{"compound": "MgO(100) on PbZrO3(001)", "method": "r²SCAN+rVV10", "work of separation [J/m2]": 1.97, "shortest nearest-neighbor distance across the interface [Å]": 2.09, "interface dipole [eV]": -0.000901}
{"compound": "Fe(110) bonded to bixbyite-structured In2O3(110)", "method": "r²SCAN+rVV10", "equilibrium interface separation deq [Å]": 1.28}